RPBE gives a (010)-oriented La3Co2TlSn6 surface (space group Cmmm) an adsorption energy of whole CO2 in RPBE of -1.12 eV.
RPBE predicts that a (112)-oriented KPtSn3 surface (space group I4mm) has an adsorption energy of whole CO2 in RPBE of -0.13 eV.
RPBE gives the (100) surface of MgSc6S8 (space group Fm-3m) an adsorption energy of whole CO2 in RPBE of -0.58 eV.